Calculated properties

| compound | space group | system | functional | remark | site energy E_site in cubic (ABC) stacking at a distance of 0.9 Å from the central plane of the fault in the anion-face direction [eV] | relative energy of the site with local cubic stacking 1.6 Å from the fault midplane on the cation-face side [eV] | relative energy of the site with local cubic stacking 4.1 Å from the fault midplane on the cation-face side [eV] |
|---|---|---|---|---|---|---|---|
| silicon carbide (SiC) | #186 | one Ti atom replacing Si at a (6,2) stacking fault (double Shockley type) on the (0001) plane, polytype 4H, Zhdanov sequence running towards the Si face, q = 0, referenced to its cubic (k) site in the bulk | PBEsol on rescaled r²SCAN geometries (VASP) | not checked against measurements | 0.059 | 0.057 | 0.055 |